First-principles data

crystal  symmetry  theory  remark  result
K2ScSi4O10F  I4/m, #87  DFT-r2SCAN  -  electron effective mass mn* (density of states) 0.54 m₀; effective conduction band density of states (300 K) 9.9e+18 per cm³; CB1–CB2 separation 0.39 eV; effective mass of holes 3.8 m₀; valence-band density-of-states effective mass 4.8 m₀; valence band effective density of states Nv at 300 K 2.6e+20 per cm³
C18H8Cl2F3N5O2  P-1  r2SCAN+rVV10  -  C 2p electron count per atom (filled states) 2.6; occupied C 2p band centre relative to the VBM -5.08 eV; H 1s electron count per atom (filled states) 0.7; occupied H 1s band centre relative to the VBM -5.97 eV; O 2p electron count per atom (filled states) 4.4; occupied O 2p band centre relative to the VBM -3.39 eV
La2Pt6ZnB  R-3m, #166  DFT-r2SCAN  -  imaginary part of the interband dielectric function at 3 eV 13; imaginary part of the interband dielectric function at 5 eV 9.3
half-Heusler YPdSb  F-43m, #216  DFT-r2SCAN  -  closest Pd–Sb contact distance 2.85 Å; closest Y–Pd contact distance 2.85 Å
La3Pt8Sb  R3m  DFT-r2SCAN  -  density of states at the Fermi energy 0.54 per eV per atom
monoclinic La2SiO5  -  DFT-r2SCAN  -  EFG tensor eigenvalue Vzz for Si 2.60 ×10²¹ V/m²; silicon electric field gradient (EFG) asymmetry parameter 0.25
Ni2PdPt5  P1, #1  DFT-r2SCAN  -  cell volume per atom 14 Å3/atom
Y2Ir3PtAl4  P-4m2, #115  DFT-r2SCAN  -  imaginary part of the interband dielectric function at 0.5 eV 76; imaginary part of the interband dielectric function at 0.75 eV 37; imaginary part of the interband dielectric function at 1 eV 29; imaginary part of the interband dielectric function at 1.25 eV 22; imaginary part of the interband dielectric function at 1.5 eV 22; imaginary part of the interband dielectric function at 2 eV 18
In7Sb  Fm-3m, #225  DFT-r2SCAN  -  optical reflectivity R at 450 nm 84 %; optical reflectivity R at 550 nm 87 %; optical reflectivity R at 633 nm 86 %; optical reflectivity R at 650 nm 85 %
La2PdTe  Cmcm, #63  r2SCAN+rVV10  -  smallest palladium–palladium separation d_min 3.04 Å; closest La–Pd contact distance 3.08 Å; closest La–Te contact distance 3.21 Å
BiSnF7  P2_1/c, #14  DFT-HSE06  -  calculated smallest valence-to-conduction band separation at the same k-point 5.48 eV; calculated band gap including spin-orbit coupling 5.01 eV; calculated min. direct gap (incl. SOC) 5.01 eV
Tc2As3  P-1, #2  DFT-r2SCAN  -  Tc 4d electron count per atom (filled states) 6.2; band center ε_4d − EF of occupied Tc states -2.85 eV; As 4s electron count per atom (filled states) 1.6; band center ε_4s − EF of occupied As states -11.67 eV; As 4p electron count per atom (filled states) 3.3; band center ε_4p − EF of occupied As states -4.10 eV
Cu2Sn3Cl8  C2/m, #12  r2SCAN+rVV10  -  formation enthalpy -1.0 eV atom⁻¹
Y5Pd4Al  P4/mmm  DFT-r2SCAN  metallic, and in good metals electrons carry most of the heat  Pugh ratio (K/G) 2.55; longitudinal sound velocity vL 4.45 km/s; transverse sound velocity 2.26 km/s; Debye-averaged speed of sound 2.53 km/s; TD 269 K; minimum lattice thermal conductivity κ_min 0.64 W m-1 K-1
CaMnC  P4/nmm  r2SCAN+rVV10  -  B0 72 GPa
IrZnGa4  I4/mcm, #140  DFT-r2SCAN  -  imaginary part of the interband dielectric function at 3 eV 18; imaginary part of the interband dielectric function at 5 eV 10